First-principles data

At the RPBE//rev-vdW-DF2 level, the reaction N2* → 2 N* on Co/Si-terminated CoSi(100) shows a forward activation barrier from the adsorbed reactant of 3.02 eV and a saddle-point energy with respect to the gaseous reactant of 2.42 eV.

According to HSE06 on r2SCAN geometries, an O atom (bonded to 3 In and 1 Ga at 2.05 to 2.30 Å) in a-InGaZnO (In:Ga:Zn = 4:1:1) (defect-free, melt-quenched sample 4) (remark: such values missed their lab check; a learned potential made the glass) has a C_Q(¹⁷O) of 2.49 MHz.

According to transition-state theory on optB88-vdW//r2SCAN+rVV10, MoCl5 adsorbed on a full inhibitor layer of trimethoxy(phenyl)silane (bound by SiPh(OMe)3 + H* → SiC8H11O2* + CH4O; 2.1 per nm²), less one molecule per cell, on a-SiO₂ (4.1 OH/nm²) (1.45 nm² supercell) (remark: not checked against measurements; one patch of a glass that a learned potential made; the reference layer relaxed to a lower form; the slab has a lower form; with estimated vibrations) has an Arrhenius activation energy for molecular desorption (400 °C) of 1.33 eV, a log10[k_des,mol (s⁻¹)] at 250 °C of 4.8, a log10[k_des,mol (s⁻¹)] at 400 °C of 7.7 and a log10[k_des,mol (s⁻¹)] at 550 °C of 9.5.

According to ωB97X-D3(BJ), gaseous OsH⁺ (quintet, cation of: osmium monohydride) has an internuclear separation R(Os–H) of 1.590 Å.

At the transition-state theory on rev-vdW-DF2//r2SCAN+rVV10 level, MoCl5 adsorbed on a full inhibitor layer of aniline (bound by aniline + OH* → C6H6N* + H2O; 2.7 per nm²) on model native oxide of Mo: a-MoO₃, 4.1 OH nm⁻² (1.46 nm² supercell) (remark: not checked against measurements; one patch of a glass that a learned potential made; with estimated vibrations) shows an Arrhenius activation energy for molecular desorption (400 °C) of 0.89 eV, a log10[k_des,mol (s⁻¹)] at 250 °C of 8.7, a log10[k_des,mol (s⁻¹)] at 400 °C of 10.7 and a log10[k_des,mol (s⁻¹)] at 550 °C of 11.9.

At the r2SCAN+rVV10 level, the reaction 1/2 F2(g) → F(surface) on clean AlN(101̄0) surface after uptake of 8.6 F atoms/nm² (0.93 nm² surface cell) (remark: not checked against measurements; a rebuilt layer, which a real surface needn't reach) shows a ΔE_r averaged over coverage from 0 to this value of -4.34 eV and an incremental reaction energy, averaged from 6.5 per nm² up to this coverage of -4.11 eV.

At the r2SCAN + harmonic transition-state theory level, hydrogen diffusing interstitially in TaN (P6̄m2, hexagonal) (tunneling neglected, along the fastest direction [001], p(H₂) = 1 bar, assuming a dilute solution and no compound formation) (remark: not checked against measurements) shows a log10 permeability in atoms/(m·s) at 100 °C of -17.2, a log10 permeability in atoms/(m·s) at 400 °C of -0.7 and a log10 permeability in atoms/(m·s) at 800 °C of 6.9.

According to r2SCAN-D4//ωB97X-D3(BJ), the gas-phase dissociative ionization e⁻ + SiMe2(SiMe3) → SiMe(SiMe3) + CH3⁺ + 2 e⁻ (remark: not checked against measurements) has a 0 K thermochemical threshold energy of 13.19 eV.

At the r2SCAN molecular dynamics level, one impact of a neutral 15 eV Ar atom on fluorinated monoclinic HfO2(-111), with 18.3 F per nm² (incident along the normal, aimed at a point 0.1 Å from the middle of the widest gap between the top atoms, on a line that passes 1.73 Å from F 1.0 Å above the top and 1.85 Å from F 0.3 Å above the top, slab at 0 K, depths below the host's highest atom, negative above it) (remark: the total energy wasn't well conserved; one trajectory, not a mean) shows a projectile KE after 1.3 fs of 15.03 eV, a projectile KE after 8.9 fs of 15.02 eV, a projectile KE after 16.6 fs of 14.65 eV, a projectile KE after 24.5 fs of 12.85 eV, a projectile KE after 33.5 fs of 5.88 eV and a projectile KE after 37.7 fs of 1.96 eV.

At the ωB97M-V on a saddle from the learned potential OrbMol-v2 level, the gas-phase oxidative addition Ru(PhEt) + SiH4 → RuH(PhEt)(SiH3) (PhEt: ethylbenzene) (remark: not checked against measurements; DFT didn't confirm this saddle) shows a singlet transition-state energy without ZPE relative to the free reactants of 41.0 kJ mol⁻¹.

According to r2SCAN meta-GGA, Irᵢ in GaN (lowest-energy configuration for each charge state) (remark: not checked against measurements) has an ε(+1/0) − E_v of 1.68 eV, a rate of change with pressure of E_T − E_V for the (+1/0) level of 4 meV/GPa and a pressure coefficient of the (+1/0) transition level relative to the conduction band, as depth below the CBM of 32 meV/GPa.

At the rev-vdW-DF2 level, an ordered monolayer of the thiol C12H26S (R-SH → RS* + ½ H2, R = dodecyl) on adsorbate-free TiN(100) (3.74 × 10¹⁴ molecules/cm², 1 per cell) (remark: not checked against measurements) shows a monolayer formation energy per molecule from the uncoated substrate and the vapor (negative values favorable) of -2.05 eV, a monolayer formation energy per unit area from the uncoated surface and the gas (negative if favourable) of -7.6 eV/nm² and a surface work function prior to functionalisation of 3.20 eV.

According to r2SCAN-D4//ωB97X-D3(BJ), the gas-phase dissociative electron attachment e⁻ + 2-C5F8 → CF3CCCF2 + CF3⁻ (parent molecule: octafluoro-2-pentyne) (remark: not checked against measurements) has a 0 K thermochemical threshold energy of 1.61 eV.

According to HSE06 on r2SCAN+rVV10 geometries, layered hexagonal (held flat) GaN with Lu on 8.33% of the cation sites (clamped to the wurtzite phase's (0001) plane at 0% biaxial strain, one quasi-random Ga44Lu4N48 cell) (remark: this method missed its lab check) has a theoretical bandgap (counting any defect levels) of 3.11 eV.

At the r2SCAN on a learned potential's geometries level, an extra H atom in amorphous Ir45Ta55 (mean over cells) (remark: a learned potential made the glass; too high, as those sites weren't relaxed in DFT) shows a median energy of its other sites above the most stable of 0.90 eV.

According to r2SCAN meta-GGA, the Fᵢ-Hᵢ complex in zinc-blende SiGe (F4̄3m, cubic) (an ordered alloy, charge 0, C3v symmetry, local vibrational mode: the 4th highest of 5, 2-fold degenerate, in a phonon gap) has a fractional contribution of the defect's fluorine atom to the kinetic energy of the mode of 0.77.

According to r2SCAN meta-GGA, an O atom (bonded to 2 In and 1 Ga; 2.76 Å from the defect) at interstitial H (charge +1; as a hydroxyl; nearest metals In at 2.7 Å, In at 2.7 Å, In at 2.7 Å, Ga at 3.0 Å and In at 3.3 Å) in amorphous ternary oxide containing indium and gallium in a mole ratio of 1 to 1 (remark: not checked against measurements; a learned potential made the glass; without the cell's charged background, about 0.2 eV higher per unit of positive charge; with the core hole its sign may differ) has an initial-state O 1s core-level shift (CLS) from the mean O binding energy in the defect-free film of -0.10 eV and an initial-state O 1s core-level binding energy shift relative to the same atom in the defect-free structure of 0.01 eV.

According to HSE06 hybrid DFT, Zn-on-Hf substitutional defect near the amorphous HfO₂/amorphous InGaZn₄O₇ heterointerface (4.7 Å into the amorphous HfO2 from interface 1, at a site bonded to 7 O, Fermi level at the VBM of amorphous InGaZn4O7, against hcp Zn and hcp Hf) (remark: one site in one model; a hybrid's energy for a metal is a doubtful reference; not checked against measurements) has a formation energy, charge state 0 of 8.56 eV.

According to DFT (PBEsol), wurtzite AlN with silicon substituted on 6.25% of cation sites and a compensating cation-vacancy concentration of 2.08% of cation sites ((0001) growth plane, -2% biaxial strain, disorder represented by a single quasi-random Al₄₄Si₃N₄₈ supercell) (remark: not checked against measurements) has a cell length a of 3.042 Å and a cell parameter c of 5.033 Å.

According to r2SCAN+rVV10, the etch step *AgCl + *Cl → AgCl2(g) (the Ag is an adatom, and takes Cl from the terrace) on Ag(111) with a terrace Cl coverage of 0.9 nm⁻² (1.15 nm² surface cell) (remark: not checked against measurements; the open-shell product is less sure) has a reaction energy including product desorption of 3.81 eV, a desorption energy of the volatile product of 3.81 eV and a desorption energy of the gaseous product from its lowest adsorbed form found of 3.94 eV.

According to CCSD(T)//ωB97X-D3(BJ), O⁻ production by DEA to gas-phase MnOCl with MnCl as the neutral fragment (remark: not checked against measurements) has a 0 K thermochemical threshold energy of 2.56 eV.

At the ωB97M(2)//PBE0-D3(BJ) level, the gas-phase reaction Si(CH2tBu)(NMe2)3 → Si(NMe2)3 + CH2tBu shows a bond-breaking enthalpy at 298 K of 375.8 kJ mol⁻¹.

At the RPBE//rev-vdW-DF2 level, the dissociation step *CCNC → *C2 + *CN on the (110) facet of CoAl terminated by both Al and Co shows a forward activation barrier from the adsorbed reactant of 0.87 eV.

According to r2SCAN meta-GGA, Mg-doped GaAs (F-43m, 6.9×10²⁰ cm⁻³, 3.12% of Ga sites substituted) (neutral dopants arranged periodically, fixed undoped r2SCAN cell, without spin-orbit interaction) (remark: not checked against measurements) has a L-valley offset from the conduction band edge in the undoped material of 0.409 eV and a change in L-valley energy upon doping, measured from the conduction band edge of 0.003 eV.